First-principles data

Task: estimate the r²SCAN+rVV10 result for the reaction Hf(HCOO)2* + HCOOH(g) → Hf(HCOO)3* + H* (on O) at a top Hf atom (originally bonded to 6 O) on bare monoclinic HfO2(-111) (1.31 nm² cell) (remark: not checked against measurements; a state may be metastable).
Answer: reaction energy ΔE for taking up the ligand -1.88 eV

Task: estimate the rev-vdW-DF2//r²SCAN+rVV10 result for the reaction Hf(SCH3)2* + CH3SH(g) → Hf(SCH3)3* + H* (on O) at a top Hf atom (originally bonded to 6 O) on unmodified (-111) face of monoclinic-phase HfO2 (periodic surface cell, 1.31 nm² in area) (remark: not checked against measurements; a state may be metastable).
Answer: reaction energy ΔE for taking up the ligand 0.38 eV

Q: What does ωB97M-V//r²SCAN+rVV10 give for the reaction Al(OCH3)2* + F* + Si(CH3)3(OCH3)(g) → Al(OCH3)3* + SiF(CH3)3(g) at a top Al atom (originally bonded to 2 O and 2 F) on F-covered amorphous Al2O3 (7.2 F atoms/nm²) (periodic surface cell, 1.11 nm² in area) (remark: not checked against measurements; a state may be metastable; one patch of a glass that a learned potential made; the surface is metastable, as it has a lower form)?
A: The reaction energy ΔE for taking up the ligand is 0.29 eV.

Q: What does r²SCAN+rVV10 give for the reaction Sn(hfac)* + F* + Hhfac(g) → Sn(hfac)2* + HF(g) at a top Sn atom (originally bonded to 6 F) on SnF4(001) (1.65 nm² cell) (remark: not checked against measurements)?
A: The reaction energy ΔE for taking up the ligand is 0.32 eV.

Q: What does HSE06-D3(BJ)//r²SCAN+rVV10 give for the reaction Al* + F* + Al(CH3)3(g) → Al(CH3)* + AlF(CH3)2(g) at a top Al atom (originally bonded to 5 F) on amorphous AlF3 (periodic surface cell, 1.39 nm² in area) (remark: not checked against measurements; one site of one small amorphous model)?
A: The reaction energy ΔE for taking up the ligand is -0.24 eV.

Task: estimate the r²SCAN+rVV10 result for the reaction YCl* + F* + HCl(g) → YCl2* + HF(g) at a top Y atom (originally bonded to 8 F) on YF3(010) (periodic surface cell, 1.66 nm² in area) (remark: not checked against measurements).
Answer: reaction energy ΔE for taking up the ligand 0.11 eV

Q: What does rev-vdW-DF2//r²SCAN+rVV10 give for the reaction Rh* + Hhfac(g) → Rh(hfac)* + 0.5 H2(g) at the added Rh atom (originally bonded to 3 Rh) on Rh(111) slab with an adatom (periodic surface cell, 1.55 nm² in area) (remark: not checked against measurements; its electronic state is in doubt; r2SCAN+rVV10's magnetism here may be an artefact)?
A: The reaction energy ΔE for taking up the ligand is -1.48 eV.

Task: estimate the HSE06-D3(BJ)//r²SCAN+rVV10 result for the reaction InI* + F* + SiI4(g) → InI2* + SiFI3(g) at a top In atom (originally bonded to 3 O and 3 F) on fluorinated bixbyite In2O3(111) with 3.4 F/nm² (periodic surface cell, 1.78 nm² in area) (remark: not checked against measurements; a state may be metastable).
Answer: reaction energy ΔE for taking up the ligand -1.13 eV

Task: estimate the ωB97M-V//r²SCAN+rVV10 result for the reaction Ga* + F* + C2H6(g) → Ga(C2H5)* + HF(g) at a top Ga atom (originally bonded to 5 F) on GaF3(01-12) (5-fold-coordinated site) (periodic surface cell, 2.01 nm² in area) (remark: not checked against measurements; a state may be metastable).
Answer: reaction energy ΔE for taking up the ligand 1.37 eV

Q: What does ωB97M-V//r²SCAN+rVV10 give for the reaction HfCl2* + F* + HCl(g) → HfCl3* + HF(g) at the added Hf atom (originally bonded to 6 F) on HfF4(100) with one added HfF4 unit (1.52 nm² cell) (remark: not checked against measurements)?
A: The reaction energy ΔE for taking up the ligand is 0.32 eV.

Task: estimate the ωB97M-V//r²SCAN+rVV10 result for the reaction Al(HCOO)* + F* + HCOOH(g) → Al(HCOO)2* + HF(g) at a top Al atom (originally bonded to 4 F and 2 O) on amorphous AlOF (in a rebuilt form of the surface, 1.39 nm² cell) (remark: not checked against measurements; a state may be metastable; one site of one small amorphous model).
Answer: reaction energy ΔE for taking up the ligand -0.04 eV

Task: estimate the RPBE//r²SCAN+rVV10 result for the reaction Hf* + F* + SiI4(g) → HfI* + SiFI3(g) at a top Hf atom (originally bonded to 6 F) on amorphous HfF4 (periodic surface cell, 1.39 nm² in area) (remark: not checked against measurements; one site of one small amorphous model).
Answer: reaction energy ΔE for taking up the ligand 0.10 eV

Task: estimate the r²SCAN+rVV10 result for the reaction Ga(OH)* + F* + H2O(g) → Ga(OH)2* + HF(g) at a top Ga atom (originally bonded to 3 F and 2 O) on fluorinated β-Ga2O3 (010) surface with an F coverage of 11.6 nm⁻² (periodic surface cell, 1.37 nm² in area) (remark: not checked against measurements; the surface is metastable, as it has a lower form).
Answer: reaction energy ΔE for taking up the ligand -0.04 eV

Task: estimate the rev-vdW-DF2//r²SCAN+rVV10 result for the reaction Zr(NH2)3* + F* + NH3(g) → Zr(NH2)4* + HF(g) at a top Zr atom (originally bonded to 6 F) on ZrF4(100) in the β phase (periodic surface cell, 1.54 nm² in area) (remark: not checked against measurements; a state may be metastable).
Answer: reaction energy ΔE for taking up the ligand 1.24 eV

Task: estimate the r²SCAN+rVV10 result for the reaction Si* + F* + HBr(g) → SiBr* + HF(g) at a top Si atom (originally bonded to 3 O and 1 F) on (101) surface of α-cristobalite SiO2 with 4.9 F/nm² (periodic surface cell, 1.63 nm² in area) (remark: not checked against measurements).
Answer: reaction energy ΔE for taking up the ligand 0.61 eV

Task: estimate the r²SCAN+rVV10 result for the reaction Ni(Me2amd)* + H(Me2amd)(g) → Ni(Me2amd)2* + H* (on O) (Me2amd = N,N'-dimethylacetamidinate) at a top Ni atom (originally bonded to 5 O) on clean (100) surface of NiO (periodic surface cell, 1.38 nm² in area) (remark: not checked against measurements; crowded by its periodic images).
Answer: reaction energy ΔE for taking up the ligand -1.11 eV

Q: What does ωB97M-V//r²SCAN+rVV10 give for the reaction La(C2H5)* + F* + Zn(C2H5)2(g) → La(C2H5)2* + ZnF(C2H5)(g) at a top La atom (originally bonded to 9 F) on LaF3(0001) (periodic surface cell, 1.33 nm² in area) (remark: not checked against measurements; a state may be metastable)?
A: The reaction energy ΔE for taking up the ligand is 1.78 eV.

Q: What does ωB97M-V//r²SCAN+rVV10 give for the reaction Zn(C2H5)* + F* + Zn(C2H5)2(g) → Zn(C2H5)2* + ZnF(C2H5)(g) at a top Zn atom (originally bonded to 4 F and 1 O) on fluorinated wurtzite ZnO(10-10), with 11.9 F per nm² (1.34 nm² cell) (remark: not checked against measurements; a state may be metastable; the surface is metastable, as it has a lower form)?
A: The reaction energy ΔE for taking up the ligand is 0.47 eV.

Task: estimate the RPBE//r²SCAN+rVV10 result for the reaction SnH2* + F* + SiH4(g) → SnH3* + SiH3F(g) at a top Sn atom (originally bonded to 5 O and 1 F) on fluorinated rutile SnO2(110), with 9.3 F per nm² (1.29 nm² cell) (remark: not checked against measurements; a state may be metastable; sensitive to the slab's thickness).
Answer: reaction energy ΔE for taking up the ligand -0.16 eV

Task: estimate the r²SCAN+rVV10 result for the reaction Mg(CF3COO)* + CF3COOH(g) → Mg(CF3COO)2* + H* (on O) at a top Mg atom (originally bonded to 5 O) on clean (100) surface of MgO (periodic surface cell, 1.41 nm² in area) (remark: not checked against measurements; a state may be metastable).
Answer: reaction energy ΔE for taking up the ligand -1.15 eV

Task: estimate the RPBE//r²SCAN+rVV10 result for the reaction Zr* + F* + H2(g) → ZrH* + HF(g) at a top Zr atom (originally bonded to already come out onto the surface, 6.4 Å from its site, and has 6 F) on fluorinated m-ZrO2(-111), F areal density 18.0 × 10¹⁴ cm⁻² (rebuilt surface geometry, in-plane cell area 1.33 nm²) (remark: not checked against measurements; includes a rearrangement of the surface; the surface has many rebuilt forms, and lower ones may exist; the surface is metastable, as it has a lower form).
Answer: reaction energy ΔE for taking up the ligand 3.50 eV

Task: estimate the RPBE//r²SCAN+rVV10 result for the reaction Hf(CH3)2* + F* + CH4(g) → Hf(CH3)3* + HF(g) at a top Hf atom (originally bonded to 6 F) on amorphous HfOF2 (1.39 nm² cell) (remark: not checked against measurements; one site of one small amorphous model).
Answer: reaction energy ΔE for taking up the ligand 2.16 eV

Q: What does HSE06-D3(BJ)//r²SCAN+rVV10 give for the reaction Mg* + PMe3(g) → Mg(PMe3)* at a top Mg atom (originally bonded to 5 Cl) on MgCl2(10-14) (periodic surface cell, 1.56 nm² in area) (remark: not checked against measurements)?
A: The reaction energy ΔE for taking up the ligand is -1.22 eV.